First-principles data

## alpha-quartz O₂Si (No. 154), Mg–H defect pair (Mg_Si–Hᵢ), charge 0, spin 1/2, about C1 symmetry, nucleus: O with 1 Si at 1.62 Å and 1 Mg at 1.87 Å, 2.61 Å from the atom with the most spin
HSE06 results
net p spin on the atom (in its PAW sphere): 0.385 electrons

## m-HfO₂, Y–vacancy defect pair (Y_Hf–Vac_O), charge 0, spin 1/2, on the O site with 3 Hf at a mean 2.08 Å, about C1 symmetry, nucleus: O with 3 Hf at 2.10 to 2.26 Å and 1 Y at 2.29 Å, 4.5 Å from the atom with the most spin
HSE06 results
net p spin on the atom (in its PAW sphere): 0.011 electrons

## α-Al₂O₃, O-site C (C_O), charge 0, spin 1, about C2 symmetry, nucleus: O with 4 Al at 1.85 to 1.98 Å, 2.8 Å from the atom with the most spin, mean of 2 alike
HSE06 results
net p spin on the atom (in its PAW sphere): 0.025 electrons

## monoclinic ZrO2 (P21/c), C on O's site next to a vacancy of O, charge +1, spin 1/2, on the O site with 4 Zr at a mean 2.21 Å and the O site with 3 Zr at a mean 2.09 Å, about C1 symmetry, nucleus: O with 3 Zr at 2.06 to 2.14 Å, 4.44 Å from the atom with the most spin
HSE06 results
remark: this charge is never the stable one
net p spin on the atom (in its PAW sphere): 0.013 electrons

## β-Si3N4 (P63/m), interstitial O next to interstitial O, charge -1, spin 1/2, about C1 symmetry, nucleus: N with 3 Si at 1.68 to 1.73 Å, 2.39 Å from the atom with the most spin
HSE06 results
net p spin on the atom (in its PAW sphere): 0.046 electrons

## monoclinic InGaZnO₄ (indium gallium zinc oxide) (No. 10), N–vacancy defect pair (N_O–Vac_Zn), Ga and Zn ordered in rows, charge -2, spin 1/2, on the O site with 2 Ga and 2 Zn at a mean 2.03 Å, about Cs symmetry, nucleus: N with 2 Ga at 1.90 Å and 1 Zn at 1.95 Å, part of the defect and with the most spin
HSE06 results
net p spin on the atom (in its PAW sphere): 0.583 electrons

## ZnO (zinc oxide), Cu–F defect pair (Cu_Zn–F_O), charge +1, spin 1/2, about Cs symmetry, nucleus: O with 1 Cu at 1.90 Å and 3 Zn at 1.99 to 2.00 Å, 1.9 Å from the atom with the most spin
HSE06 results
net p spin on the atom (in its PAW sphere): 0.083 electrons

## Si2N2O (Cmc21), Zn on Si's site, charge -1, spin 1/2, about C1 symmetry, nucleus: O with 2 Si at 1.62 to 1.63 Å, 2.66 Å from the atom with the most spin
HSE06 results
net p spin on the atom (in its PAW sphere): 0.015 electrons